Simulation summary

Q: What does HISS + one-dimensional multiphonon theory with HSE06 coupling give for the Al_C defect in 4H-SiC (on the quasi-cubic site of C, net spin 1 μB at charge +2 and 2 μB at charge +1, in a metastable form at charge +1) (remark: the same atoms are lower as another defect; the spin is unsure; other routes probably dominate; such values missed their lab check badly, and real capture can be far faster)?
A: The electron capture cross section by direct multiphonon emission at 300 K for the defect in charge state +2 is 4e-20 cm².